Q: What does r2SCAN+rVV10 give for the etch step *GaF + HF(g) → *GaF-F + H (on 1 O), where F is shared with Ga (HF splitting its H-F bond; once the site has reacted with 1 HF) on clean β-Ga₂O₃(010) surface (1.37 nm² surface cell) (remark: a surface atom is also pulled from its site; the surface is metastable, as it has a lower form)?
A: The length of the new gallium–fluorine bond in the reaction product is 1.92 Å.

Q: What does r2SCAN+rVV10 give for the etch step *Ga + *SbH2 + HF(g) → *Ga-F + SbH3(g) (HF turning SbH2 into SbH3; once the site has reacted with 2 HF) on clean GaSb(110) slab (1.58 nm² surface cell) (remark: the reference surface relaxed to a lower form)?
A: The r(Ga–F) for the newly formed bond, product is 1.76 Å.